Calculated properties

| Crystal | Symmetry | Case | Theory | Remark | Result |
|---|---|---|---|---|---|
| trigonal Mg4Se3Te | #156 | -0.8% uniaxial strain along [1-100] | PET-MAD-S 1.6 (machine-learned potential) | - | energy difference ΔE with respect to the unstrained lattice 0.272 meV atom⁻¹; uniaxial stress (+ tensile, − compressive) -0.373 GPa |
| monoclinic GeSi2N4 | #6 | +1% uniaxial strain along [010] | GFN1-xTB (tight binding) | - | energy difference ΔE with respect to the unstrained lattice 1.052 meV atom⁻¹; uniaxial stress (+ tensile, − compressive) 2.950 GPa |
| rhombohedral cesium bismuth fluoride CsBiF4 | #166 | +2.25% shear strain between [0001] and [1-100] | PET-OMAD-S (machine-learned potential) | - | energy difference ΔE with respect to the unstrained lattice 0.559 meV atom⁻¹; shearing stress (τ) 0.409 GPa |
| rhombohedral Ru-Co-Ni-Al compound RuCoNi2Al4 | #166 | +0.8% biaxial strain in the (0001) plane | PET-OMat-S (machine-learned potential) | - | energy difference ΔE with respect to the unstrained lattice 1.753 meV atom⁻¹; ⟨σ∥⟩ (tension positive) 2.813 GPa |
| tetragonal cadmium zinc telluride CdZnTe2 | #115 | -1.5% uniaxial strain along [100], other dimensions held | PBE | - | energy difference ΔE with respect to the unstrained lattice 1.391 meV atom⁻¹; uniaxial stress (+ tensile, − compressive) -0.929 GPa |
| B20 CoSi | #198 | +1% uniaxial strain along [001] | PBE | - | energy difference ΔE with respect to the unstrained lattice 0.900 meV atom⁻¹; uniaxial stress (+ tensile, − compressive) 2.723 GPa |
| hexagonal titanium molybdenum sulfide TiMoS4 | #187 | -1.5% uniaxial strain along [1-100], other dimensions held | GFN1-xTB (tight binding) | doubtful: it relaxed to a cell whose proportions differ from the given one's by over 8% | energy difference ΔE with respect to the unstrained lattice 1.722 meV atom⁻¹; uniaxial stress (+ tensile, − compressive) -2.185 GPa |
| CsCl-type AuCs | - | +2.4% uniaxial strain along [001], other dimensions held | SevenNet-l3i5+D3(BJ) (machine-learned potential) | - | energy difference ΔE with respect to the unstrained lattice 1.787 meV atom⁻¹; uniaxial stress (+ tensile, − compressive) 0.610 GPa |
| In6Se5S | - | free-standing 2D crystal, +1% uniaxial strain along a shortest lattice vector | CHGNet 0.3.0 (machine-learned potential) | - | energy difference ΔE with respect to the unstrained lattice 0.200 meV atom⁻¹; uniaxial stress (tension positive) 0.175 N/m |
| monoclinic B3N2P | #8 | -2.4% uniaxial strain along [010] | GFN1-xTB (tight binding) | - | energy difference ΔE with respect to the unstrained lattice 8.288 meV atom⁻¹; uniaxial stress (+ tensile, − compressive) -14.45 GPa |
| Al2PAs | R3m | +1.5% uniaxial strain along [0001] | PBEsol | - | energy difference ΔE with respect to the unstrained lattice 1.990 meV atom⁻¹; uniaxial stress (+ tensile, − compressive) 2.015 GPa |
| ZrSn3S4Se4 | P3m1 | +2.4% biaxial strain in the (0001) plane | PET-MAD-S 1.6+D3(BJ) (machine-learned potential) | - | energy difference ΔE with respect to the unstrained lattice 12.19 meV atom⁻¹; ⟨σ∥⟩ (tension positive) 3.241 GPa |
| AsCl3 | P212121 | -3% uniaxial strain along [001], other dimensions held | r2SCAN+D3(BJ) | - | energy difference ΔE with respect to the unstrained lattice 2.380 meV atom⁻¹; uniaxial stress (+ tensile, − compressive) -0.721 GPa |
| LiCo6P4 | P-6m2 | +4.5% biaxial strain in the (10-10) plane, other dimensions held | PET-OMAD-S (machine-learned potential) | - | energy difference ΔE with respect to the unstrained lattice 59.02 meV atom⁻¹; ⟨σ∥⟩ (tension positive) 17.54 GPa |
| triclinic Sn2Si7C | #1 | -1.2% biaxial strain in the (001) plane | PBEsol | doubtful: it relaxed to a cell whose proportions differ from the given one's by over 8% | energy difference ΔE with respect to the unstrained lattice 3.050 meV atom⁻¹; ⟨σ∥⟩ (tension positive) -2.027 GPa |
| rhombohedral Li5NCl2 | #166 | +0.75% uniaxial strain along [1-100] | PET-MAD-S 1.6 (machine-learned potential) | - | energy difference ΔE with respect to the unstrained lattice 0.191 meV atom⁻¹; uniaxial stress (+ tensile, − compressive) 0.595 GPa |
| orthorhombic Ta-W compound TaW | #67 | +1% biaxial strain in the (100) plane | EAM (force field) | - | energy difference ΔE with respect to the unstrained lattice 3.821 meV atom⁻¹; ⟨σ∥⟩ (tension positive) 3.637 GPa |
| rhombohedral indium gallium zinc oxide InGaZnO4 | #160 | +2% biaxial strain in the (0001) plane, other dimensions held | PBE | - | energy difference ΔE with respect to the unstrained lattice 9.531 meV atom⁻¹; ⟨σ∥⟩ (tension positive) 6.307 GPa |
| hexagonal Co-Pt-Cu compound CoPtCu6 | #187 | -0.75% biaxial strain in the (0001) plane | EAM (force field) | - | energy difference ΔE with respect to the unstrained lattice 1.344 meV atom⁻¹; ⟨σ∥⟩ (tension positive) -2.527 GPa |
| orthorhombic KSbO3 | #62 | -1.2% biaxial strain in the (100) plane | PBEsol | - | energy difference ΔE with respect to the unstrained lattice 4.080 meV atom⁻¹; ⟨σ∥⟩ (tension positive) -4.117 GPa |
| trigonal indium gallium nitride InGaN2 | #156 | -3% biaxial strain in the (11-20) plane | PET-OMAD-S (machine-learned potential) | - | energy difference ΔE with respect to the unstrained lattice 20.70 meV atom⁻¹; ⟨σ∥⟩ (tension positive) -8.089 GPa |
| rhombohedral titanium bismuth iron oxide TiBiFe2O6 | #146 | -3% biaxial strain in the (11-20) plane | CHGNet 0.3.0 (machine-learned potential) | - | energy difference ΔE with respect to the unstrained lattice 10.31 meV atom⁻¹; ⟨σ∥⟩ (tension positive) -4.481 GPa |
| cubic Rb2S | - | -3% biaxial strain in the (001) plane, other dimensions held | r²SCAN | - | energy difference ΔE with respect to the unstrained lattice 9.898 meV atom⁻¹; ⟨σ∥⟩ (tension positive) -1.403 GPa |
| orthorhombic Nb-W-Mo compound NbW2Mo | #44 | +5.4% shear strain between [001] and [100] | PET-OMAD-S (machine-learned potential) | - | energy difference ΔE with respect to the unstrained lattice 12.64 meV atom⁻¹; shearing stress (τ) 4.759 GPa |
| MnFeNi6 | P4/mmm | +2% uniaxial strain along [001] | SevenNet-0 (machine-learned potential) | - | energy difference ΔE with respect to the unstrained lattice 1.670 meV atom⁻¹; uniaxial stress (+ tensile, − compressive) 2.484 GPa |
| Li2HOI | Pnma | +3.6% shear strain between [100] and [010] | PET-MAD-S 1.6+D3(BJ) (machine-learned potential) | doubtful: it relaxed to a cell whose proportions differ from the given one's by over 8% | energy difference ΔE with respect to the unstrained lattice 0.115 meV atom⁻¹; shearing stress (τ) 0.092 GPa |
| orthorhombic VBaO2S | #25 | +1.5% uniaxial strain along [010] | MACE-MPA-0 (machine-learned potential) | doubtful: it relaxed to a cell whose proportions differ from the given one's by over 8% | energy difference ΔE with respect to the unstrained lattice 1.599 meV atom⁻¹; uniaxial stress (+ tensile, − compressive) 1.811 GPa |
| tetragonal Co-Al compound Co15Al4 | #123 | -3% biaxial strain in the (001) plane, other dimensions held | PBEsol | doubtful | energy difference ΔE with respect to the unstrained lattice 28.22 meV atom⁻¹ |
| hexagonal scandium aluminum carbide ScAl3C3 | #194 | +2.25% biaxial strain in the (0001) plane | PET-OMAD-S (machine-learned potential) | - | energy difference ΔE with respect to the unstrained lattice 14.96 meV atom⁻¹; ⟨σ∥⟩ (tension positive) 8.822 GPa |
| trigonal cadmium zinc sulfide CdZnS2 | #156 | +2.4% biaxial strain in the (0001) plane | Stillinger-Weber (force field) | - | energy difference ΔE with respect to the unstrained lattice 12.04 meV atom⁻¹; ⟨σ∥⟩ (tension positive) 3.543 GPa |
| rhombohedral cobalt nickel silicide Co4NiSi10 | #166 | +3% shear strain between [1-100] and [0001] | GFN1-xTB (tight binding) | - | energy difference ΔE with respect to the unstrained lattice 1.338 meV atom⁻¹; shearing stress (τ) 1.056 GPa |
| monoclinic Ge7Si9 | #6 | +2.4% biaxial strain in the (010) plane, other dimensions held | PET-OMat-S (machine-learned potential) | - | energy difference ΔE with respect to the unstrained lattice 13.89 meV atom⁻¹; ⟨σ∥⟩ (tension positive) 4.043 GPa |